First-principles data

r2SCAN+rVV10 with HSE06 band edges gives Cmcm ScGe(111) on R-3m RbLuO2(10-11) (remark: this method failed a lab check: a barrier's change between two metals on one substrate) an n-type SBH of 1.46 eV and a p-type SBH of 3.71 eV. r2SCAN+rVV10 predicts that cubic PrB6(111) with a body-centered cubic Na(111) overlayer has an ideal work of separation (W_sep) of 1.01 J/m2, a minimum atom–atom distance between film and substrate of 2.67 Å and a work function difference (Na minus PrB6) of -1.39 eV. r2SCAN+rVV10 predicts that Cmcm CaAg(010) on R-3c RhF3(01-12) (remark: this method failed a lab check: work of separation) has an ideal work of separation (W_sep) of 3.07 J/m2. r2SCAN+rVV10 with HSE06 band edges gives rhombohedral BaGeF6(11-20) covered by C54 RuAl2(001) a hole barrier from RuAl2 into BaGeF6 of 6.83 eV and an electron barrier from BaGeF6 into RuAl2 of -1.13 eV. r2SCAN+rVV10 with HSE06 band edges predicts that orthorhombic Ag3PS4(100) covered by hexagonal In2Se3(10-10), fit 2 has a hole barrier from In2Se3 into Ag3PS4 of 0.269 eV and an electron barrier from Ag3PS4 into In2Se3 of -0.163 eV. r2SCAN+rVV10 with HSE06 band edges gives cubic ZnSe(110) covered by ilmenite-type CaSnO3(10-14) a hole barrier from CaSnO3 into ZnSe of -2.19 eV and an electron barrier from ZnSe into CaSnO3 of 0.272 eV. r2SCAN+rVV10 with HSE06 band edges predicts that triclinic Mg2V2O7(001) covered by α-Al(111), fit 2 (remark: this method failed a lab check: a barrier's change between two metals on one substrate) has an n-type SBH of 0.433 eV and a p-type SBH of 3.79 eV. HSE06 with spin-orbit coupling where it matters, over all directions predicts that ZnAs (Pbca) has a CBM effective mass of 0.21 m0. r2SCAN+rVV10 with HSE06 band edges predicts that Ru(0001)/PtS2 monolayer (remark: the sheet didn't stay whole; this method failed a lab check: a barrier's change between two contacts, against spectra) has an n-type SBH of 1.24 eV and a p-type SBH of 1.41 eV. r2SCAN+rVV10 gives monoclinic BiVO4(010) with an orthorhombic SrCO3(101) overlayer an ideal work of separation (W_sep) of 0.760 J/m2, a minimum atom–atom distance between film and substrate of 2.39 Å and a potential step due to the interface dipole of -1.03 eV. r2SCAN+rVV10 gives Pm-3m MgPd(110) on R3c BiAlO3(11-20) a minimum atom–atom distance between film and substrate of 1.97 Å. r²SCAN predicts that amorphous SiO2/HfO2 with an oxide layer of 50% Nb and 50% Ta (remark: a learned potential made the glass) has a ΔVt of -0.201 V, an added thickness of 3.36 Å and an energy per cation with respect to the bulk crystalline oxide of 0.111 eV.